HSE06 run on Na2MgCd3Al2Te8 in P-4, elements: Cd and Mg finished: energy cost of the most favourable interchange of one cadmium atom and one magnesium atom = -0.01 eV